Compound & Symmetry & System & Theory & Remark & Result & experiment \\
\hline
ordered K$_{0.5}$Li$_{0.5}$CuBr$_2$ (001) surface & I222 & film 12.5 angstroms in thickness & r2SCAN meta-GGA & - & γ$_{surf}$ 0.11 J m⁻² & - \\
Ta5Pt & C2/m & (100) surface, 19.3 Å film & r2SCAN meta-GGA & - & γ$_{surf}$ 3.62 J m⁻² & - \\
rocksaline MgMoN$_2$ & - & - & HSE06 hybrid DFT & - & theoretical band gap 1.24 eV & - \\
Ag$_6$SnSO$_8$ & I4$_1$/amd & - & DFT (PBEsol) & - & volume 14.1 Å^3/atom & - \\
Mn$_3$Co & P4/mmm & - & DFT (PBEsol) & doubtful & magnetic moment per atom 1.44 μ_B/atom & - \\
HfGeTe (100) surface & P4/nmm & film 9.6 angstroms in thickness & SOGGA & - & E$_{vac}$ − E$_F$ 4.33 eV & - \\
MgH$_2$OCl$_2$ (100) surface & Pnma & film 8.8 angstroms in thickness & N12-SX & - & VBM depth below vacuum 8.13 eV & - \\
SnS & P2$_1$/m & Se on the S site (Se$_\text{S}$), 1-in-16 replacement & DD-r2SCANH & - & theoretical largest gap near E$_F$ 0.678 eV; theoretical HOMO-LUMO gap 0.678 eV & undoped SnS (Pnma): band gap = 1.1 eV \\